Computed values

Task: estimate the BEEF-vdW result for the (11-20) surface of CoAg3Cu2 in P3m1 (4.1 Å film).
Answer: WF 4.51 eV

Q: What does v2-sregTM give for an In2GaTe2Se(100) slab in I4mm, tetragonal (8.4 Å slab)?
A: The WF is 4.55 eV.

Task: estimate the MS1 result for a (10-11) slab of Ta-Cr compound Ta7Cr6 (around 8 angstroms thick, outermost chromium swapped out for tungsten).
Answer: WF 4.12 eV

Q: What does HSE06 give for a (100) slab of Rh-Co-Pt compound RhCo2Pt (ca. 7 Å thick)?
A: The WF is 4.55 eV.

Task: estimate the LDA result for the (001) surface of FeSb2 in Pnnm (6.2 Å film) (remark: doubtful).
Answer: WF 4.47 eV

Task: estimate the PBEsol result for a (11-20) slab of Pd-Cu compound Pd2Cu7 in P-31m, trigonal (9.0 Å slab).
Answer: WF 4.79 eV

Task: estimate the r2SCAN+D3(BJ) result for a (100) slab of Ti-Al compound Ti2Al in Pnma, orthorhombic (10.2 Å slab).
Answer: WF 3.73 eV

Task: estimate the PBEsol result for a (100) slab of Co-Pt compound Co2Pt in C2/m, monoclinic (7.7 Å slab).
Answer: WF 4.81 eV

Q: What does GAM give for a (10-10) film of Sr2CaAg6 (about 7 Å thick ({11-20} on the underlying hexagonal axes), with Cu for the outermost Ag) (remark: doubtful: the k-mesh, or the interpolation on it, may be too coarse)?
A: The WF is 3.28 eV.

Q: What does HSE06 give for a (100) slab of Nb-Co-In compound Nb2Co2In in P4/mbm, tetragonal (14.0 Å slab)?
A: The WF is 4.08 eV.

Q: What does BEEF-vdW give for a (100) slab of Mn-Rh-Co compound Mn4RhCo3 in I4/mmm, tetragonal (4.0 Å slab)?
A: The WF is 4.15 eV.

Q: What does r2SCAN give for a (100) slab of Pt-Cu-Al compound PtCuAl4 in C2/m, monoclinic (6.7 Å slab)?
A: The WF is 4.30 eV.

Q: What does PBEsol give for a (100) slab of Mo-Ir compound MoIr8 (parent-cubic {110} orientation, with a thickness of about 8 Å)?
A: The WF is 4.95 eV.

Task: estimate the HSE06 result for a (11-20) slab of Y2AuCuSi2 (yttrium gold copper silicide) in P-6m2, hexagonal (8.3 Å slab) (remark: doubtful: this k-mesh is coarse for a metal).
Answer: WF 3.78 eV

Task: estimate the PBEsol result for a Rh3BSn(100) slab in I4/mcm, tetragonal (8.6 Å slab).
Answer: WF 4.45 eV

Q: What does r2SCAN give for the (100) surface of BaPd2Ag4 in I4/mmm (7.0 Å film)?
A: The WF is 3.73 eV.